When ordered Na0.5Li0.5GdSi2N4(101) (space group Pca21) is calculated with r2SCAN, the surface energy is 1.74 J m-2.

When SnIn2Rh(101) (space group P42/mnm) is calculated with r²SCAN+rVV10, the surface energy is 0.72 J m-2.

When the (0001) surface of KNi4O8 (space group R-3m) is calculated with r²SCAN+U+rVV10, the surface energy is 0.36 J m-2.

We ran r2SCAN on the (11-20) surface of MnCo3NiAl5 (space group R3m) and found that its surface energy is 1.91 J m-2.

We ran r2SCAN on ReW3Zr2(11-20) (space group P63/mmc) and found that its surface energy is 3.15 J m-2.

We ran r2SCAN on CoLaGe3(110) (space group I4mm) (spin polarization neglected) and found that its surface energy is 1.18 J m-2.

We ran r²SCAN+rVV10 on the (21-30) surface of RbW3Te3 (space group P63/m) and found that its surface energy is 0.33 J m-2.

When Ti2Dy12Si10O41(111) (space group C2/m) is calculated with r2SCAN (remark: perhaps lowered by a distortion), the surface energy is 1.46 J m-2.